Computed values

1. Cs2KIrH6 in Fm-3m, (110) surface, 9.3 Å film: GGA-PBEsol IP 3.54 eV